Computed values

MgCdSe₂ in Pna2₁ was studied in r²SCAN, where its density equals 4.46 g/cm³, its energy above competing phases equals 1 meV/atom and its cohesive energy equals 3.08 eV/atom.

Within r2SCAN+rVV10, Li₂NiIn in F4̄3m is found to have a density of 5.37 g/cm³, an energy above competing phases of 76 meV/atom, a cohesive energy of 2.88 eV/atom and a states at Fermi level of 0.45 per eV per atom.